DFT results

Within HISS, an O vacancy with 2 La in place of 2 Hf beside it near the interface of amorphous HfO2 on monolayer WS2 (1.1 Å from interface 1 on the amorphous HfO2 side) (remark: one site in one model; one charge is only metastable; a nearby site is lower; a lower state of another sort isn't counted; the same calculation in HSE06 missed its lab check) is found to have a +1/0 transition energy above the valence-band top of single-layer WS2 of -0.62 eV.